Computed values

[scalar-relativistic r2SCAN] cobalt–cadmium neutral-atom pair in isolation, lowest electronic state found, spin-unrestricted (remark: spin-contaminated, so the true ground state's may differ): twice the total spin projection (2S_z) at 0.9 Å = 1, twice the total spin projection (2S_z) at 1 Å = 1, twice the total spin projection (2S_z) at 1.2 Å = 1, twice the total spin projection (2S_z) at 1.5 Å = 1, twice the total spin projection (2S_z) at 1.6 Å = 1
[scalar-relativistic Hartree-Fock] neon–scandium neutral-atom pair in isolation, lowest electronic state found, spin-unrestricted (remark: unlike r2SCAN's): twice the total spin projection (2S_z) at 0.9 Å = 3
[scalar-relativistic r2SCAN] copper–niobium neutral-atom pair in isolation, lowest electronic state found, spin-unrestricted: twice the total spin projection (2S_z) at 0.3 Å = 2, twice the total spin projection (2S_z) at 0.35 Å = 2, twice the total spin projection (2S_z) at 0.4 Å = 2, twice the total spin projection (2S_z) at 0.45 Å = 2, twice the total spin projection (2S_z) at 0.5 Å = 2, twice the total spin projection (2S_z) at 0.6 Å = 4
[scalar-relativistic Hartree-Fock] tin–mercury neutral-atom pair in isolation, lowest electronic state found, spin-unrestricted (remark: unlike r2SCAN's): twice the total spin projection (2S_z) at 0.4 Å = 0.00, twice the total spin projection (2S_z) at 0.6 Å = 4
[scalar-relativistic r2SCAN] hydrogen–aluminum neutral-atom pair in isolation, lowest electronic state found, spin-unrestricted: twice the total spin projection (2S_z) at 0.05 Å = 2, twice the total spin projection (2S_z) at 0.07 Å = 2, twice the total spin projection (2S_z) at 0.1 Å = 2, twice the total spin projection (2S_z) at 0.125 Å = 2, twice the total spin projection (2S_z) at 0.15 Å = 2, twice the total spin projection (2S_z) at 0.2 Å = 2
[scalar-relativistic r2SCAN] an isolated pair of neutral W and Pt atoms, lowest electronic state found, spin-unrestricted: twice the total spin projection (2S_z) at 1.6 Å = 2, twice the total spin projection (2S_z) at 2 Å = 4, twice the total spin projection (2S_z) at 2.2 Å = 4
[scalar-relativistic r2SCAN] zinc–antimony neutral-atom pair in isolation, lowest electronic state found, spin-unrestricted (remark: spin-contaminated, so the true ground state's may differ): twice the total spin projection (2S_z) at 0.35 Å = 1
[scalar-relativistic r2SCAN] molybdenum–indium neutral-atom pair in isolation, lowest electronic state found, spin-unrestricted (remark: spin-contaminated, so the true ground state's may differ): twice the total spin projection (2S_z) at 2.2 Å = 5, twice the total spin projection (2S_z) at 2.4 Å = 5
[scalar-relativistic r2SCAN] manganese–thallium neutral-atom pair in isolation, lowest electronic state found, spin-unrestricted (remark: spin-contaminated, so the true ground state's may differ): twice the total spin projection (2S_z) at 2 Å = 4, twice the total spin projection (2S_z) at 2.2 Å = 4, twice the total spin projection (2S_z) at 2.4 Å = 4, twice the total spin projection (2S_z) at 2.6 Å = 4
[scalar-relativistic r2SCAN] an isolated pair of neutral Na and Lu atoms, lowest electronic state found, spin-unrestricted: twice the total spin projection (2S_z) at 2 Å = 2, twice the total spin projection (2S_z) at 2.2 Å = 2, twice the total spin projection (2S_z) at 2.4 Å = 2, twice the total spin projection (2S_z) at 2.6 Å = 2, twice the total spin projection (2S_z) at 2.8 Å = 2, twice the total spin projection (2S_z) at 3 Å = 2
[scalar-relativistic Hartree-Fock] manganese–zinc neutral-atom pair in isolation, lowest electronic state found, spin-unrestricted (remark: unlike r2SCAN's): twice the total spin projection (2S_z) at 1.8 Å = 7, twice the total spin projection (2S_z) at 2 Å = 7, twice the total spin projection (2S_z) at 2.2 Å = 7
[scalar-relativistic r2SCAN] magnesium–selenium neutral-atom pair in isolation, lowest electronic state found, spin-unrestricted: twice the total spin projection (2S_z) at 1.8 Å = 0.00, twice the total spin projection (2S_z) at 2 Å = 0.00, twice the total spin projection (2S_z) at 2.2 Å = 0.00